Simulation summary

We ran r²SCAN on HSE06 geometries on Si on Hf's site next to Ti on Hf's site in monoclinic HfO2 (P21/c) (charge -1, spin 1/2, about C1 symmetry, nucleus: O with 1 Ti at 2.07 Å and 3 Hf at 2.17 to 2.26 Å, 2.07 Å from the atom with the most spin) (remark: the sign means little, as η is near 1) and found that its ¹⁷O quadrupolar coupling constant C_Q is 0.74 MHz.

When a B atom (in a molecule with no bond to the surface; bonded to 3 O) of intact adsorbed B(OEt)3 on (101)-oriented α-cristobalite SiO₂ with a single-silanol surface concentration of 4.9 × 10¹⁴ cm⁻² (0.61 nm⁻² coverage) is calculated with r²SCAN ΔSCF on r²SCAN+rVV10 geometries (remark: not checked against measurements), the core-level B 1s binding-energy shift (relative to B bonded to 3 O in gaseous B(OEt)3) is 0.96 eV, the initial-state part of the B 1s shift (relative to B bonded to 3 O in gaseous B(OEt)3) is 1.59 eV and the final-state (screening) part of the B 1s shift (relative to B bonded to 3 O in gaseous B(OEt)3) is -0.63 eV.